{"compound": "removal of one fluorine atom from an isolated FeF2(CO)3 molecule to leave FeF(CO)3", "method": "PBE0-D3(BJ)//ωB97X-D3(BJ)", "remark": "not checked against measurements; a ground state's spin is unsure", "bond dissociation energy D_0 [eV]": 3.73}
{"compound": "the gas-phase dissociation tBuOH → CH3C(CH2)(CH3)OH + H", "system": "parent molecule: tert-butanol", "method": "B2GP-PLYP-D3(BJ)//ωB97X-D3(BJ)", "remark": "not checked against measurements", "bond dissociation energy D_0 [eV]": 4.26}
{"compound": "gas-phase dissociation BBr3(NCMe) → BBr2(NCMe) + Br", "system": "NCMe: acetonitrile", "method": "CCSD(T)//ωB97X-D3(BJ)", "remark": "not checked against measurements", "bond dissociation energy D_0 [eV]": 3.01}
{"compound": "reaction Sn(SH)3(g) → Sn(SH)2(g) + SH(g)", "method": "r²SCAN-D4//ωB97X-D3(BJ)", "remark": "not checked against measurements", "bond dissociation energy D_0 [eV]": 1.35}